crystal & space group & case & method & density of states within about 0.4 eV of the Fermi energy [states/eV per atom] \\
\hline
Y5ScCu4 & P4/mmm & neutral Cu vacancy (site 1 of 2), 40-atom cell & r²SCAN & 0.932 \\